Calculations on a neutral I vacancy (site 3 of 3) in Ca2PbI6 (R-3m) (36-atom cell) with SCAN+rVV10 yield a total magnetization of the cell of 1 μ_B and a max. atomic spin moment ms of 0.118 μ_B.